First-principles data

According to mBEEF, GaV4Ge (space group No. 123) (ε_biax = +2% in the (001) plane, all other strains zero) has an electronic density of states near the Fermi level (within about 0.2 eV) of 0.722 states/eV per atom, an energy relative to the unstrained structure of 16.43 meV atom⁻¹ and a mean in-plane stress (negative in compression) of 8.661 GPa. According to PET-OMat-S (machine-learned potential), Zr3Pd (space group Pm-3n) has a lowest Γ-point phonon frequency excluding acoustic modes (imaginary reported as negative) of 73.58 cm^-1. At the DFT (PBEsol) level, TaTiLaO6 (space group No. 163) ((0001)-plane biaxial strain: +0.5%) shows an energy relative to the unstrained structure of 0.629 meV atom⁻¹ and a mean in-plane stress (negative in compression) of 1.510 GPa. At the HSE06 hybrid DFT level, PbZnTi2 (space group No. 123) shows an electronic density of states near the Fermi level (within about 0.2 eV) of 0.472 states/eV per atom, a ⟨v_F⟩ of 5.527 10⁵ m/s, a Voigt–Reuss–Hill shear modulus of 67.38 GPa, a Hill Young's modulus E_H of 167.5 GPa, an elastic constant C11 of 170.7 GPa and an elastic constant C12 of 80.66 GPa.